an isolated pair of neutral Ge and As atoms, lowest electronic state found, spin-unrestricted by scalar-relativistic r²SCAN -> net number of unpaired electrons at 2 Å 1
an isolated pair of neutral Cu and Mo atoms, lowest electronic state found, spin-unrestricted by scalar-relativistic ωB97M-V (remark: unlike r2SCAN's) -> net number of unpaired electrons at 0.5 Å 1
an isolated pair of neutral Na and K atoms, lowest electronic state found, spin-unrestricted by scalar-relativistic Hartree-Fock (remark: unlike r2SCAN's) -> net number of unpaired electrons at 0.3 Å 2, net number of unpaired electrons at 0.7 Å 0.00
isolated neutral Ga–Sr atom pair, lowest electronic state found, spin-unrestricted by scalar-relativistic MP2 (remark: unlike r2SCAN's) -> net number of unpaired electrons at 0.8 Å 1
isolated neutral Al–Sr atom pair, lowest electronic state found, spin-unrestricted by scalar-relativistic MP2 (remark: unlike r2SCAN's) -> net number of unpaired electrons at 0.35 Å 1, net number of unpaired electrons at 1.8 Å 3
an isolated pair of neutral S and Tc atoms, lowest electronic state found, spin-unrestricted by scalar-relativistic r²SCAN -> net number of unpaired electrons at 1.2 Å 1, net number of unpaired electrons at 1.3 Å 1, net number of unpaired electrons at 1.4 Å 1, net number of unpaired electrons at 1.5 Å 1, net number of unpaired electrons at 1.6 Å 5, net number of unpaired electrons at 1.8 Å 5
isolated neutral Sc–W atom pair, lowest electronic state found, spin-unrestricted by scalar-relativistic r²SCAN (remark: spin-contaminated, so the true ground state's may differ) -> net number of unpaired electrons at 1.6 Å 1, net number of unpaired electrons at 2 Å 3
isolated neutral F–Y atom pair, lowest electronic state found, spin-unrestricted by scalar-relativistic LDA (remark: unlike r2SCAN's) -> net number of unpaired electrons at 0.7 Å 2
isolated neutral K–Os atom pair, lowest electronic state found, spin-unrestricted by scalar-relativistic Hartree-Fock (remark: unlike r2SCAN's) -> net number of unpaired electrons at 1.8 Å 3
isolated neutral In–Ta atom pair, lowest electronic state found, spin-unrestricted by scalar-relativistic CCSD(T) (remark: unlike r2SCAN's) -> net number of unpaired electrons at 1.6 Å 2, net number of unpaired electrons at 1.8 Å 0.00, net number of unpaired electrons at 2 Å 0.00, net number of unpaired electrons at 2.2 Å 0.00, net number of unpaired electrons at 2.4 Å 4
isolated neutral Be–Pt atom pair, lowest electronic state found, spin-unrestricted by scalar-relativistic Hartree-Fock (remark: unlike r2SCAN's) -> net number of unpaired electrons at 0.3 Å 2, net number of unpaired electrons at 0.9 Å 2
isolated neutral Ti–Ag atom pair, lowest electronic state found, spin-unrestricted by scalar-relativistic r²SCAN -> net number of unpaired electrons at 0.25 Å 1, net number of unpaired electrons at 0.3 Å 1, net number of unpaired electrons at 0.35 Å 1, net number of unpaired electrons at 0.4 Å 1, net number of unpaired electrons at 0.45 Å 1, net number of unpaired electrons at 0.5 Å 1